KCuCdS$_2$ (space group I$\bar{4}$m2) by MACE-MPA-0 (machine-learned potential) → highest zone-centre vibration of the computed cell 246.2 cm⁻¹
YInOSe (space group Pmm2) by MACE-MPA-0 (machine-learned potential) → highest zone-centre vibration of the computed cell 436.8 cm⁻¹
HfVAl$_2$Sb$_2$ (space group F222) by MACE-MPA-0 (machine-learned potential) → highest zone-centre vibration of the computed cell 269.5 cm⁻¹
Li2CuAgF4 (space group P-6m2), 1 + 1 superlattice by PET-MAD-S 1.6 (machine-learned potential) → highest zone-centre vibration of the computed cell 483.8 cm⁻¹
TiSiS$_4$ (space group Cmmm) by PET-OMAD-S (machine-learned potential) → highest zone-centre vibration of the computed cell 474.7 cm⁻¹
Cd3HgS2Te2 (space group P3m1) by LDA → highest zone-centre vibration of the computed cell 282.9 cm⁻¹
Bi$_2$ScAlO$_6$ (space group R3), periodic 1/1 multilayer by GGA-PBEsol → highest zone-centre vibration of the computed cell 692.8 cm⁻¹
3R-molybdenum(IV) selenide (space group R3m) by PBE+D3(BJ) → highest zone-centre vibration of the computed cell 346.1 cm⁻¹
SnGeSeS (space group Cm), 2 + 2 superlattice by PET-OMAD-S (machine-learned potential) → highest zone-centre vibration of the computed cell 229.9 cm⁻¹
CrSiMo$_2$N$_4$ (space group P$\bar{6}$m2), periodic 1/1 multilayer by SevenNet-0 (machine-learned potential) → highest zone-centre vibration of the computed cell 743.4 cm⁻¹
BaSrMn$_2$O$_6$ (space group P$\bar{6}$m2), periodic 1/1 multilayer by MACE-MPA-0 (machine-learned potential) → highest zone-centre vibration of the computed cell 650.0 cm⁻¹
WMoSe$_2$S$_2$ (space group P$\bar{6}$m2), periodic 2/2 multilayer by PBE+D3(BJ) → highest zone-centre vibration of the computed cell 424.1 cm⁻¹, hole mass (harmonic mean over directions) 0.753 m_e, shear modulus (Hill average) 45.75 GPa, Young's modulus (Hill average) 109.7 GPa, elastic constant C11 219.0 GPa, elastic constant C12 46.45 GPa
W$_2$S$_3$Se (space group P3m1) by PBE+D3(BJ) → highest zone-centre vibration of the computed cell 430.4 cm⁻¹
rock salt caesium bromide (space group Fm$\bar{3}$m) by GGA-PBEsol → highest zone-centre vibration of the computed cell 72.60 cm⁻¹
Na$_2$BiSbS$_3$Te (space group Cm), periodic 1/1 multilayer by LDA (remark: doubtful) → highest zone-centre vibration of the computed cell 236.4 cm⁻¹
AuSn$_2$Sb$_2$ (space group Aea2), periodic 1/1 multilayer by PET-OMAD-S (machine-learned potential) → highest zone-centre vibration of the computed cell 129.8 cm⁻¹
Cd$_2$Sn$_2$SSe$_2$Te (space group Pmm2), periodic 2/2 multilayer by LDA → highest zone-centre vibration of the computed cell 177.4 cm⁻¹
Cd$_2$PCl (space group P3m1) by GGA-PBEsol → highest zone-centre vibration of the computed cell 294.1 cm⁻¹
BaPbHfSnO6 (space group P4mm), 1 + 1 superlattice by SevenNet-0 (machine-learned potential) → highest zone-centre vibration of the computed cell 708.4 cm⁻¹
In3PAs2 (space group Imm2) by PBE+D3 → highest zone-centre vibration of the computed cell 304.0 cm⁻¹
scandium orthoaluminate (ScAlO$_3$) (space group Pm$\bar{3}$m) by GGA-PBEsol → highest zone-centre vibration of the computed cell 880.1 cm⁻¹, Poisson's ratio (Hill average) 0.236, longitudinal speed of sound in a polycrystal 9.756 km/s, transverse speed of sound in a polycrystal 5.737 km/s, elastic Debye temperature 896.3 K [lab value: ScAlO3 (Pnma): longitudinal speed of sound 9.25 km/s (polycrystal, bulk density 4.15 g/cm3); ScAlO3 (perovskite, Pnma): transverse speed of sound 5.72 km/s (isotropic aggregate value)]
GaAlSiO (space group P3m1) by MACE-MPA-0 (machine-learned potential) → highest zone-centre vibration of the computed cell 638.3 cm⁻¹
In2Ga2P2SbAs (space group P3m1), 1 + 1 superlattice by GFN1-xTB (tight binding) → highest zone-centre vibration of the computed cell 351.2 cm⁻¹
Cs$_2$CdPbBr$_3$Cl$_3$ (space group R3m), periodic 1/1 multilayer by PET-OMAD-S (machine-learned potential) → highest zone-centre vibration of the computed cell 243.1 cm⁻¹
hexagonal yttrium(III) oxide (space group P$\bar{3}$m1) by GGA-PBEsol → highest zone-centre vibration of the computed cell 504.5 cm⁻¹
CuRuRhNiAl$_4$ (space group Pmm2), periodic 1/1 multilayer by PET-OMat-S (machine-learned potential) → highest zone-centre vibration of the computed cell 358.9 cm⁻¹
ScTaO4 (space group Cmmm) by GGA-PBE → highest zone-centre vibration of the computed cell 791.5 cm⁻¹
SnGeSTe (space group P4mm) by PET-OMat-S (machine-learned potential) → highest zone-centre vibration of the computed cell 259.8 cm⁻¹
MoWS$_3$Se (space group P3m1), periodic 1/1 multilayer by PBE+D3(BJ) → highest zone-centre vibration of the computed cell 461.3 cm⁻¹